| crystal | symmetry | theory | lowest optical-branch frequency at the BZ center (negative for an imaginary mode) [1/cm] |
|---|---|---|---|
| SrBiBO4 | C2/m, #12 | SevenNet-l3i5 (machine-learned potential) | -67.64 |